DFT results

Au₃Pt (P6₃/mmc), element: Pt by r2SCAN, with a core hole -> mean Pt 4f7/2 binding energy with a core hole 70.36 eV, range of the Pt 4f7/2 binding energies over the sites 0.00 eV